compound & symmetry & theory & result \\
\hline
nickel manganese iridium oxide (Ni2MnIrO8) & Cmmm & r²SCAN+U & oxygen 2p occupation number per atom 4.9; band center ε_2p − EF of occupied O states -3.70 eV \\
intermetallic BaMg4 & I4/mmm & r2SCAN & barium 5p occupation number per atom 6.0; band center ε_5p − EF of occupied Ba states -13.89 eV \\
calcium rhodium zinc germanide (Ca2Rh3ZnGe4) & P-4m2 & r2SCAN & germanium 4p occupation number per atom 3.1; band center ε_4p − EF of occupied Ge states -3.36 eV \\
silver palladium platinum oxide (AgPdPt2O6) & Cmmm & r2SCAN & oxygen 2p occupation number per atom 4.9; band center ε_2p − EF of occupied O states -4.53 eV \\